Computed values

BeSnPAs [Cc] by PET-OMAD-S (machine-learned potential) => wavenumber of the lowest-lying optical phonon at the Brillouin zone centre (negative if imaginary) 82.85 1/cm
CaLaGaSi [Amm2] by PET-OMat-S (machine-learned potential) => wavenumber of the lowest-lying optical phonon at the Brillouin zone centre (negative if imaginary) 107.9 1/cm
Ir$_6$Ge$_2$Si [P$\bar{6}$2m] by PET-OMat-S (machine-learned potential) => wavenumber of the lowest-lying optical phonon at the Brillouin zone centre (negative if imaginary) -44.43 1/cm
Li$_2$HgSiS$_2$Se$_2$ [Fmm2] by r2SCAN+D3(BJ) => wavenumber of the lowest-lying optical phonon at the Brillouin zone centre (negative if imaginary) 37.89 1/cm, average electronic part of the relative permittivity 5.692, mean long-wavelength refractive index 2.386
monoclinic KO$_3$Cl by GGA-PBEsol => wavenumber of the lowest-lying optical phonon at the Brillouin zone centre (negative if imaginary) 52.65 1/cm, average electronic part of the relative permittivity 2.314, mean long-wavelength refractive index 1.521; vs lab value: refractive index = 1.409 (monoclinic, at 589 nm, lower of two listed indices)
Ag$_2$ZrCl$_6$ [R$\bar{3}$] by rev-vdW-DF2 => wavenumber of the lowest-lying optical phonon at the Brillouin zone centre (negative if imaginary) 23.73 1/cm
Mg$_2$InSbO$_6$ [R3] by optPBE-vdW => wavenumber of the lowest-lying optical phonon at the Brillouin zone centre (negative if imaginary) 158.1 1/cm
Nb2MnIr2NiAl2 [P-4m2] by GGA-PBEsol => wavenumber of the lowest-lying optical phonon at the Brillouin zone centre (negative if imaginary) 31.03 1/cm
CsHBr2 [I4/mcm] by WC => wavenumber of the lowest-lying optical phonon at the Brillouin zone centre (negative if imaginary) 24.72 1/cm
WZnSi2 [I-4m2] by GGA-PBEsol => wavenumber of the lowest-lying optical phonon at the Brillouin zone centre (negative if imaginary) 123.6 1/cm
RuGaO3 [R-3] by SevenNet-0 (machine-learned potential) => wavenumber of the lowest-lying optical phonon at the Brillouin zone centre (negative if imaginary) -40.33 1/cm
VPtGa [P6$_3$/mmc] by PET-OMat-S (machine-learned potential) (remark: not the ground state) => wavenumber of the lowest-lying optical phonon at the Brillouin zone centre (negative if imaginary) 66.93 1/cm